Computed values

## ligand exchange between [SiO(OH)3]⁻ and C2H5NO2 yielding [Si(C2H3NO2)(OH)3]⁻ and H2O in aqueous solution, ligand, in any protonation state: acetohydroxamate
ωB97M-V/SMD//B3LYP-D4 with 12 explicit outer waters results
remark: not checked against measurements, and ωB97M-V/SMD's mean absolute error on binding constants is 1.8 log units
log_10 K (25 °C): 0.1
ΔrG⦵(25 °C): -0.4 kJ/mol

## complexation reaction [Sb(OH)3] + C6H6O2 ⇌ [Sb(C6H4O2)(OH)(H2O)] + H2O in aqueous medium, ligand, in any protonation state: catecholate
r²SCAN-D4/SMD//B3LYP-D4 with no outer waters results
remark: not checked against measurements, and ωB97M-V/SMD's mean absolute error on binding constants is 8.1 log units
log_10 K (25 °C): 1.6

## the aqueous equilibrium [Ti(OH)4(H2O)2] + HCO3⁻ + H⁺ ⇌ [Ti(HCO3)(OH)3(H2O)2] + H2O, ligand, in any protonation state: carbonate
DLPNO-CCSD(T)/CBS//B3LYP-D4 plus ωB97M-V/SMD solvation with no outer waters and a literature proton hydration energy results
remark: not checked against measurements, and ωB97M-V/SMD's mean absolute error on binding constants is 8.1 log units
log_10 K (25 °C): 11.1

## ligand exchange between [WO3(OH)]⁻ and C4H6O6 yielding [WO2(C4H4O6)(OH)]⁻ and H2O in aqueous solution, ligand, in any protonation state: L-tartrate
r²SCAN-D4/SMD//B3LYP-D4 with no outer waters results
remark: not checked against measurements, and ωB97M-V/SMD's mean absolute error on binding constants is 8.1 log units
log_10 K (25 °C): 7.3

## the aqueous equilibrium [MoO(OH)4]⁻ + HF ⇌ [MoOF(OH)3]⁻ + H2O
ωB97M-V/C-PCM//B3LYP-D4 with no outer waters results
remark: not checked against measurements, and ωB97M-V/SMD's mean absolute error on binding constants is 8.1 log units
log_10 K (25 °C): 8.4

## complexation equilibrium [Sb(OH)3] + H⁺ + Cl⁻ ⇌ [SbCl(OH)2] + H2O in aqueous medium
DLPNO-CCSD(T)/CBS//B3LYP-D4 plus ωB97M-V/SMD solvation with no outer waters and a literature proton hydration energy results
remark: not checked against measurements, and ωB97M-V/SMD's mean absolute error on binding constants is 8.1 log units
log_10 K (25 °C): 8.1

## solution-phase reaction HF + [WO2F3(OH)]²⁻ → H2O + [WO2F4]²⁻ (solvent: water)
r²SCAN-D4/SMD//B3LYP-D4 with no outer waters results
remark: not checked against measurements, and ωB97M-V/SMD's mean absolute error on binding constants is 8.1 log units
log_10 K (25 °C): 8.5

## ligand substitution in aqueous medium ([Sn(OH)4(H2O)2] + C5H8O2 ⇄ [Sn(C5H7O2)(OH)3(H2O)] + 2 H2O), ligand, in any protonation state: acetylacetonate
ωB97M-V/SMD//B3LYP-D4 with no outer waters results
remark: not checked against measurements, and ωB97M-V/SMD's mean absolute error on binding constants is 8.1 log units
log_10 K (25 °C): 4.8
ΔrG⦵(25 °C): -27.7 kJ/mol

## the aqueous equilibrium [AsO2(HO2)(OH)]⁻ + H2O2 ⇌ [AsO2(HO2)2]⁻ + H2O, ligand, in any protonation state: peroxide
r²SCAN-D4/SMD//B3LYP-D4 with 12 explicit outer waters results
remark: not checked against measurements, and ωB97M-V/SMD's mean absolute error on binding constants is 1.8 log units
log_10 K (25 °C): -2.5

## aqueous complexation reaction [Zr(OH)2(H2O)6]2+ + HF = [ZrF(OH)(H2O)6]2+ + H2O
ωB97M-V/SMD//B3LYP-D4 with no outer waters results
remark: not checked against measurements, and ωB97M-V/SMD's mean absolute error on binding constants is 8.1 log units
log_10 K (25 °C): 10.2
ΔrG⦵(25 °C): -58.5 kJ/mol

## aqueous equilibrium [TiCl(OH)(H2O)4]²⁺ + Cl⁻ + H⁺ ⇌ [TiCl2(H2O)4]²⁺ + H2O
ωB97M-V/SMD//B3LYP-D4 with no outer waters and a literature proton hydration energy results
remark: not checked against measurements, and ωB97M-V/SMD's mean absolute error on binding constants is 8.1 log units
log_10 K (25 °C): -7.3
ΔrG⦵(25 °C): 41.4 kJ/mol

## complexation reaction [Zr(OH)4(H2O)2] + C6H8O7 ⇌ [Zr(C6H5O7)(OH)(H2O)4] + H2O in aqueous medium, ligand, in any protonation state: citrate
PBE0-D3(BJ)/SMD//B3LYP-D4 with no outer waters results
remark: not checked against measurements, and ωB97M-V/SMD's mean absolute error on binding constants is 8.1 log units
log_10 K (25 °C): 10.6

## aqueous equilibrium [AsO2(OH)2]⁻ + C2H2O4 ⇌ [As(C2O4)(OH)4]⁻, ligand, in any protonation state: oxalate
r²SCAN-D4/SMD//B3LYP-D4 with 12 explicit outer waters results
remark: not checked against measurements, and ωB97M-V/SMD's mean absolute error on binding constants is 1.8 log units
log_10 K (25 °C): -0.3

## aqueous complexation reaction [TiO(H2O)5]2+ + NH2OH = [Ti(NH2O)(OH)(H2O)4]2+ + H2O, ligand, in any protonation state: hydroxylamine
ωB97M-V/SMD//B3LYP-D4 with 12 explicit outer waters results
remark: not checked against measurements, and ωB97M-V/SMD's mean absolute error on binding constants is 1.8 log units
log_10 K (25 °C): 6.4
ΔrG⦵(25 °C): -36.6 kJ/mol

## the aqueous equilibrium [Ti(OH)4(H2O)2] + C3H7NO3 ⇌ [Ti(C3H6NO3)(OH)3(H2O)] + 2 H2O, ligand, in any protonation state: L-serinate
r²SCAN-D4/SMD//B3LYP-D4 with no outer waters results
remark: not checked against measurements, and ωB97M-V/SMD's mean absolute error on binding constants is 8.1 log units
log_10 K (25 °C): 7.5

## aqueous equilibrium [WO3(OH)]⁻ + C6H6O2 ⇌ [WO2(C6H4O2)(OH)(H2O)]⁻, ligand, in any protonation state: catecholate
ωB97M-V/C-PCM//B3LYP-D4 with no outer waters results
remark: not checked against measurements, and ωB97M-V/SMD's mean absolute error on binding constants is 8.1 log units
log_10 K (25 °C): 6.9